- In₄GeS₃ (I4/mmm): DFT (r2SCAN) formation enthalpy -0.44 eV atom⁻¹
- PdTe (P6₃mc): optB88-vdW formation enthalpy -0.01 eV atom⁻¹; vs expt.: PdTe (P63/mmc): formation enthalpy -9 kcal/mol (298 K)
- Ti4InSiC2 (P-6m2): MS1 formation enthalpy -0.76 eV atom⁻¹
- Hf₃Zr₅C₄S₂O₂ (Pm): MACE-MPA-0 (machine-learned potential) formation enthalpy -1.57 eV atom⁻¹
- Sn4H8N2S2 (C2/c): rev-vdW-DF2 formation enthalpy 0.23 eV atom⁻¹
- AuCrS2 (P2/c): hybrid DFT (HSE06) (remark: not the ground state) formation enthalpy -0.71 eV atom⁻¹
- InGaPAs (Pmm2): hybrid DFT (HSE06) (remark: doubtful: it includes the strain energy of another functional's geometry) formation enthalpy -0.39 eV atom⁻¹
- Li₂AgAsSeS₃ (Cm): MACE-MPA-0 (machine-learned potential) formation enthalpy -0.57 eV atom⁻¹
- SnCd₃SeTe₃ (R3m): DFT (r2SCAN) formation enthalpy -0.45 eV atom⁻¹
- zinc-blende SrO: optB88-vdW formation enthalpy -3.00 eV atom⁻¹; vs expt.: SrO (rock salt, Fm-3m): formation enthalpy -141 kcal/mol
- SrZnAsH (R3̄m): DFT (r2SCAN) formation enthalpy -0.83 eV atom⁻¹
- NiPt₅ (P4/mmm): DFT (LDA) (remark: doubtful: it includes the strain energy of another functional's geometry) formation enthalpy -0.02 eV atom⁻¹
- AgCu (R3̄m): DFT-PBEsol formation enthalpy 0.11 eV atom⁻¹
- CdHg₂ZnTe₄ (I4̄): DFT (r2SCAN) formation enthalpy -0.37 eV atom⁻¹
- CO₂ phase I: SevenNet-l3i5 (machine-learned potential) (remark: doubtful: it includes the strain energy of another functional's geometry) formation enthalpy -1.30 eV atom⁻¹
- Pd₃NiAu₂ (P4/mmm), spins ferromagnetic: DFT-PBEsol formation enthalpy -0.04 eV atom⁻¹